Simulation summary

compound	symmetry	functional	theoretical electronic band gap [eV]	observed
AlInN$_2$	P-4m2	DFT-r2SCAN	1.56	Al0.5In0.5N (alloy, wurtzite, P63mc): optical gap 2.56 eV (film, sputtered on sapphire, degenerate n-type 10^20-10^21 cm-3, Burstein-Moss shifted)